GGA-PBEsol predicts that C₁₃H₁₁Br₂N₂Sb (space group Cm) (+2% isotropic strain within the (001) plane) (remark: doubtful) has an electron effective mass m* of 3.46 m_e.
rSCAN gives BaSrPb4O6 (space group Amm2) (on the lattice of BaSrSn4O6) an electron effective mass m* of 0.31 m_e.
r²SCAN predicts that delafossite LaCuO₂ (-1.6% isotropic strain within the (101̄0) plane) has an electron effective mass m* of 0.69 m_e.
SCAN+rVV10 predicts that TiPdPb (space group F4̄3m) has an electron effective mass m* of 1.01 m_e.
AK13 gives Ga₄Se₃S (space group P6₃mc) (6 GPa) an electron effective mass m* of 0.45 m_e.
MS1 predicts that wurtzite BeO has an electron effective mass m* of 0.58 m_e.
HISS predicts that C₁₀H₁₂N₄O₅Se (space group P1) (remark: doubtful) has an electron effective mass m* of 4.42 m_e.
Experiment gives WO3 (P21/c) at ambient pressure an electron mass of 0.9 m_e (298 K, approximate value). GGA-PBEsol predicts that ReO3-type WO₃ (10 GPa) (remark: doubtful) has an electron effective mass m* of 0.23 m_e.